Within DFT (r2SCAN), calcium palladium silicide (Ca3Pd4Si2) (No. 12) is found to have a Fermi-level density of states of 0.45 per eV per atom.
Within DFT (r2SCAN), PdAgGa3 intermetallic (No. 12) is found to have a Fermi-level density of states of 0.27 per eV per atom.